* atomic carbon adsorbed on molybdenum (321) with carbon preadsorbed at 9.0 atoms/nm², simulation cell of 1.11 nm² in the surface plane: RPBE//rev-vdW-DF2 (remark: the same calculation in rev-vdW-DF2 missed its lab check on clean surfaces; the surface itself rearranges; the layer rearranges into a higher form than its reference, and a lower one may exist; the search may have missed a lower arrangement of the layer; may include a further rebuilding of the surface) energy of formation from CH$_4$(g) and H$_2$(g) 2.12 eV, weakening of adsorption relative to the clean surface (positive if weaker) 0.78 eV
* hydroxylated m-ZrO$_2$($\bar{1}$11) (per nm²: 2.3 terminal OH, 2.3 μ-OH, 2.3 H$_2$O), band of the rock of OH2 bonded to Zr (mixed with the wag of OH2 bonded to Zr; bend of OH bonded to two Zr; one mode per cell), lateral cell size 1.3 nm²: r²SCAN+rVV10 (remark: such values missed their lab check in r2SCAN+rVV10) wave number (harmonic) 705 1/cm, harmonic frequency of the deuterated isotopologue (D replacing H) 523 1/cm
* the reaction CNH* → CN* + H* on Si-terminated Mo3Si(110): rev-vdW-DF2 (remark: this method missed its lab check) E$_{TS}$ − E$_{IS}$, with the adsorbed reactant as initial state 0.90 eV
* B20 cobalt monosilicide (space group P2$_1$3), Ti-for-Co substitution (TiCo): RPBE (remark: not checked against measurements) lowest principal elastic dipole moment (positive sign: defect expands the lattice) 11.3 eV, middle principal value of the elastic dipole tensor P$_{ij}$ (positive = expands the crystal) 11.3 eV, largest principal value of the elastic dipole tensor (positive for lattice expansion) 16.7 eV
* diamond cubic Si (space group Fd-3m), In on Si's site next to interstitial C, charge 0, spin 1/2, about Cs symmetry, nucleus: Si with 1 C at 1.81 Å and 3 Si at 2.33 to 2.39 Å, 1.81 Å from the atom with the most spin: PBEsol on HSE06 geometries (remark: sensitive to the k-mesh; rough, as it's sensitive to the k-mesh; the isotropic part lacks core polarization) Si-29 contact hyperfine constant 7.83 MHz, axial component b of the ²⁹Si hyperfine tensor (A∥ = a + 2b) 0.99 MHz
* Re on Mo's site in free-standing monolayer MoSSe (Janus 2H): dielectric-dependent range-separated hybrid r²SCAN stable charge state at midgap Fermi level 1 e, highest stable charge state 1 e, minimum stable defect charge q$_{min}$ -1 e
* the aqueous equilibrium [CoF4(H2O)2]⁻ ⇌ [CoF4(OH)(H2O)]²⁻ + H⁺: PBE0-D3(BJ)/SMD//B3LYP-D4 with 12 explicit outer waters (remark: the same calculation in ωB97M-V/SMD missed its lab check; the method's mean absolute error on like measurements is 2.2 log units) dissociation constant (pKa, 25 °C) 7.1
* SiO$_2$ on 4H-SiC(0001) and (000-1), C atom (bonded to 1 C at 1.37 Å and 2 Si at 1.79 to 1.80 Å; bonded to the added C; 3.3 Å into the 4H-SiC from the interface at the Si face (0001) of 4H-SiC) at interstitial C (charge 0; spin moment 2 μB; 4.2 Å into the 4H-SiC from the interface at the Si face (0001) of 4H-SiC) in a stack: r²SCAN ΔSCF on HSE06 geometries (remark: atoms' shifts narrowly missed their lab check; one small model of the interface; the mean of any spin-split line) C 1s core-level shift relative to the mean binding energy inside defect-free 4H-SiC -0.28 eV
* hydroxylated α-Al$_2$O$_3$(0001) (15.3 bridging OH/nm²), surface O atom (bonded to H and 2 Al, and to Sn of the adsorbate; donating 2 H bonds to O; 0.1 Å above the adsorbate-free surface's top heavy atom) beside intact adsorbed Sn(OMe)4, coverage 0.73 × 10¹⁴ cm⁻²: PBEsol ΔSCF on r²SCAN+rVV10 geometries (remark: its lab check passed, but had no case like this) O 1s binding energy (referenced to the vacuum level of the adsorbate-free surface, calibrated to one measured line) 536.53 eV, ΔBE(O 1s) vs. the substrate peak 2.19 eV
* amorphous Si3N4 with 4.3 NH2 and 4.3 NH per nm², reaction N-H* + Mo(NtBu)2(NMe2)2 → N-Mo(NtBu)(NHtBu)(NMe2)2* (Mo(NtBu)2(NMe2)2 = bis(tert-butylimido)bis(dimethylamido)molybdenum), 2.33 nm² cell, gas at 10 Pa: transition-state theory on optB88-vdW//r²SCAN+rVV10 (remark: r2SCAN+rVV10 missed its lab check on sticking probabilities; a lower path may exist; its edge-sharing tetrahedra may be unusually reactive; one patch of a glass that a learned potential made; the slab has a lower form; with estimated vibrations) log10 of the rate constant from the adsorbed state in s⁻¹ at 250 °C -3.5
* gaseous IrBr, name: iridium monobromide: B2GP-PLYP-D3(BJ)//ωB97X-D3(BJ) (remark: the singlet is spin-contaminated, so the true gap is probably about twice this) singlet–triplet electronic energy gap (E$_S$ − E$_T$) 0.38 eV
* Zn/Ti co-substituted GaN in the layered hexagonal phase, kept flat, with cation-site fractions of 12.5% and 12.5%, respectively, 0 GPa, Ga$_{36}$Zn$_6$Ti$_6$N$_{48}$ quasirandom supercell, single configuration: r²SCAN+rVV10 effective coordination number of Ga 3.6, mean bond length of gallium atoms 1.950 angstrom, effective coordination number of Ti 4.1, mean bond length of titanium atoms 1.966 angstrom, effective coordination number of Zn 3.7, mean bond length of zinc atoms 2.020 angstrom
* C$_2$H$_6$(ads) → C$_2$H$_5$(ads) + H(ads) on Si-terminated RhSi(011) (MnP type, axes b < a < c): r²SCAN+rVV10//rev-vdW-DF2 (remark: the same calculation in rev-vdW-DF2 missed its lab check) E$_{TS}$ − E$_{IS}$, with the adsorbed reactant as initial state 1.08 eV, saddle-point energy with respect to the gaseous reactant 0.78 eV
* isolated neutral B–K atom pair, lowest electronic state found, unrestricted calculation: scalar-relativistic r²SCAN net number of unpaired spins at a separation of 0.07 Å 6, net number of unpaired spins at a separation of 0.1 Å 4, net number of unpaired spins at a separation of 0.125 Å 2, net number of unpaired spins at a separation of 0.15 Å 2, net number of unpaired spins at a separation of 0.2 Å 2, net number of unpaired spins at a separation of 0.25 Å 0.00
* Pb adatom on free-standing graphene with a 21.8° tilt grain boundary of pentagon-heptagon pairs: HSE06+rVV10 on r²SCAN+rVV10 geometries (remark: not checked against measurements; assumes that the spin changes freely) permeation barrier across the sheet, referenced to the landing site 10.18 eV
* gas-phase dissociative electron attachment e⁻ + SiCl3(StBu) → SiCl3 + StBu⁻: ωB97M-V//ωB97X-D3(BJ) (remark: not checked against measurements) E$_{th}$ (thermochemical, 0 K) 1.75 eV
* freestanding ($\bar{1}$01)-oriented monoclinic HfO$_2$ (P21/c) thin film with a thickness of 7 cation layers, clean surface: r²SCAN+rVV10 (remark: not checked against measurements; the k-mesh can miss a band edge) electron affinity from the bulk CBM, averaged over both surfaces 2.51 eV
* an interstitial O2 molecule in amorphous In-Zn oxide (In:Zn = 5:1), at a site beside a void where it rests at charge 0 as a triplet O2 molecule, with O bonded to no metal, and O bonded to In at 2.46 Å: HSE06 (relaxed in HSE06) (remark: a learned potential made the glass; not checked against measurements, and a related check on crystals missed; one site in one model) (0/-2) charge transition level below the CBM 0.29 eV, (0/-1) charge transition level below the CBM 0.56 eV, (-1/-2) charge transition level below the CBM 0.01 eV
* H$_2$* on Si-terminated PtSi(011) (setting with b < a < c): RPBE//rev-vdW-DF2 (remark: the same calculation in rev-vdW-DF2 missed its lab check) chemisorption or physisorption energy (negative if bound) 0.01 eV
* low-quartz SiO$_2$ (0001) surface covered with geminal silanols at 9.7 OH groups per nm², etch step (*O)2SiF(OH) + HF(g) + NH3(g) → (*O)2SiF2 + H2O(g) + NH3(g) (HF replacing OH, with NH3 as the proton's relay), periodic slab with a lateral area of 1.44 nm²: r²SCAN+rVV10 (remark: not checked against measurements) E$_{rxn}$ (non-interacting products minus non-interacting reactants) 0.09 eV, reaction energy from separated reactants to adsorbed products -0.79 eV, energy required to desorb both gaseous products 0.88 eV
* intralayer Li interstitial in free-standing monolayer 2H-WSe$_2$: r²SCAN+rVV10 + spin-orbit coupling (remark: the same atoms are lower as another defect; such values missed their lab check) (0/-1) charge transition level above the VBM 1.08 eV, (0/-1) charge transition level below the CBM 0.33 eV, (0/-1) charge transition level relative to the vacuum level -4.01 eV, (-1/-2) charge transition level above the VBM 1.90 eV, (-1/-2) charge transition level below the CBM -0.49 eV, (-1/-2) charge transition level relative to the vacuum level -3.19 eV
* amorphous In-Ga oxide (In:Ga = 1:5), O atom (neighbours Ga at 1.80 Å (which has 4 O), Ga at 1.91 Å (6 O), Ga at 1.94 Å (6 O)), defect-free, quenched sample 2: HSE06 ΔSCF on r²SCAN geometries (remark: not checked against measurements; a learned potential made the glass) O 1s XPS binding energy shift vs. the mean over O atoms in the defect-free film -0.38 eV
* GaEt3 adsorbed on hydroxylated bixbyite Y2O3(111), with 3.1 bridging OH per nm², associative (non-dissociative) adsorption at 0.52 nm⁻²: r²SCAN+rVV10 Q$_{Bader}$(adsorbate), net -0.16 e, adsorbate-induced shift of the vacuum level 0.40 eV
* shorted TiC/BaTiO$_3$/TiC ferroelectric capacitor (tetragonal P4mm film, all layers (001)-oriented), 16 cation planes thick, ending in TiO2 below and BaO above, rock-salt TiC strained to fit the film, abrupt single-domain model: r²SCAN+rVV10 (remark: not checked against measurements; the electrode is strained by up to 8.2%; carriers spilled into the film in r2SCAN+rVV10, so barriers and fields reflect a pinned band edge, not the interface) top-electrode voltage at which both polarization states are equally stable (to first order) -0.79 V